{"formula": "Zr3NiIrAuAl3", "sg": "P-6", "xc": "r2SCAN meta-GGA", "Fermi-level density of states g(EF) in the presence of SOC [per eV per atom]": 0.25}
{"formula": "TaNb6Mo2", "sg": "C2/m", "xc": "r2SCAN meta-GGA", "Fermi-level density of states g(EF) in the presence of SOC [per eV per atom]": 1.02}
{"formula": "Y8NTe3S3", "sg": "R-3m", "xc": "r²SCAN+rVV10", "Fermi-level density of states g(EF) in the presence of SOC [per eV per atom]": 0.36}
{"formula": "magnesium iron antimonide Mg14FeSb", "sg": "P-6m2", "xc": "r2SCAN meta-GGA", "Fermi-level density of states g(EF) in the presence of SOC [per eV per atom]": 0.40}
{"formula": "Hf-Zr-Ru compound Hf2ZrRu3", "sg": "P-3m1", "xc": "r2SCAN meta-GGA", "Fermi-level density of states g(EF) in the presence of SOC [per eV per atom]": 0.17, "cohesive energy with SOC [eV per atom]": 6.81}
{"formula": "Ca2Pt3AuZn4", "sg": "P-4m2", "xc": "r2SCAN meta-GGA", "Fermi-level density of states g(EF) in the presence of SOC [per eV per atom]": 0.33}
{"formula": "Y4PtZn2Al", "sg": "R-3m", "xc": "r2SCAN meta-GGA", "Fermi-level density of states g(EF) in the presence of SOC [per eV per atom]": 0.46, "cohesive energy with SOC [eV per atom]": 4.14}
{"formula": "Ta-Mn-Rh compound Ta3Mn2Rh", "sg": "P4/mmm", "xc": "r2SCAN meta-GGA", "Fermi-level density of states g(EF) in the presence of SOC [per eV per atom]": 0.59, "cohesive energy with SOC [eV per atom]": 5.90}
{"formula": "Ta-Ga compound Ta5Ga3", "sg": "I4/mcm", "xc": "r2SCAN meta-GGA", "Fermi-level density of states g(EF) in the presence of SOC [per eV per atom]": 0.54}
{"formula": "potassium plutonium chloride KPu2Cl6", "sg": "P-31m", "xc": "r²SCAN+rVV10", "Fermi-level density of states g(EF) in the presence of SOC [per eV per atom]": 0.72}
{"formula": "Fe2Ni6Ir", "sg": "C2/m", "xc": "r2SCAN meta-GGA", "Fermi-level density of states g(EF) in the presence of SOC [per eV per atom]": 0.80, "cohesive energy with SOC [eV per atom]": 4.84}
{"formula": "V-Ru-Ir compound VRu2Ir6", "sg": "C2/m", "xc": "r2SCAN meta-GGA", "Fermi-level density of states g(EF) in the presence of SOC [per eV per atom]": 0.95, "cohesive energy with SOC [eV per atom]": 6.32}
{"formula": "La2PtP", "sg": "R-3m", "xc": "r²SCAN+rVV10", "Fermi-level density of states g(EF) in the presence of SOC [per eV per atom]": 0.76, "cohesive energy with SOC [eV per atom]": 5.73}
{"formula": "scandium palladium telluride ScPd7Te2", "sg": "I4/mmm", "xc": "r2SCAN meta-GGA", "Fermi-level density of states g(EF) in the presence of SOC [per eV per atom]": 0.51}
{"formula": "strontium platinum aluminum silicide SrPt2AlSi", "sg": "P4/nmm", "xc": "r2SCAN meta-GGA", "Fermi-level density of states g(EF) in the presence of SOC [per eV per atom]": 0.54}
{"formula": "Y5SbSe5", "sg": "C2/m", "xc": "r²SCAN+rVV10", "Fermi-level density of states g(EF) in the presence of SOC [per eV per atom]": 0.30}